First-principles data

When the reaction Si3H8(g) → SiH(SiH3)2* + H* (dissociative adsorption; SiH(SiH3)2 goes to the Sn atom and H to the Ge atom) at neighbouring atoms of two dimers in one row (bare Ge and bare Sn) on clean Ge(001)-2×1 (2.56 nm² cell) is calculated with r2SCAN+rVV10 (remark: a state with two lone dangling bonds may have a lower, spin-polarized form), the length of the new Si-Sn bond in the product is 2.58 Å and the length of the new H-Ge bond in the product is 1.55 Å.